* Rb2BeHfSe4 (Fddd): r2SCAN+rVV10 energy separation between the two highest valence bands 0.00 eV
* HfNbMo2 (Fm-3m): DFT (r2SCAN) ΔEf 0.0 eV per atom